DFT results

formula, space group, case, theory, remark, maximum zone-center phonon frequency (no LO-TO splitting) [cm⁻¹]
potassium cadmium tin sulfide (K2CdSnS4), No. 82, external pressure of 2 GPa, r²SCAN+D3(BJ)-ATM, without LO-TO splitting, 372
Mg-Nb-Rh compound MgNb2Rh3, No. 123, -, PET-OMat-S (machine-learned potential), without LO-TO splitting, 291
β-MoGe2, No. 139, -, WC, without LO-TO splitting, 273
ZrTe, P-6m2, "+1.5% uniaxial strain along [11-20], other dimensions held", CHGNet 0.3.0 (machine-learned potential), doubtful: it relaxed to a cell whose proportions differ from the given one's by over 8%; without LO-TO splitting, 152